Computed values

Compound  Space group  Case  Theory  Formation energy [eV/atom]
HfTi₂O₆  Pbcn  nonmagnetic calculation  r2SCAN+rVV10  -3.5